Simulation summary

rhombohedral rubidium manganese uranium oxide (Rb₂MnU₃O₁₁) in R3̄c
functional: r²SCAN+U
me* (∥ ab): 44 mₑ

AgBCl4 in P-42c
functional: r²SCAN+rVV10
me* (∥ ab): 0.50 mₑ
electron effective mass me* along the c direction: 0.43 mₑ

monoclinic rubidium titanium chloride (Rb₃TiCl₆) in C2/c
functional: r²SCAN+U+rVV10
effective mass mn* for electrons 3° away from the c axis: 10 mₑ
electron m* (∥ b): 23 mₑ

Li2HoIO6 in R-3
functional: r²SCAN
me* (∥ ab): 1.2 mₑ
electron effective mass me* along the c direction: 0.74 mₑ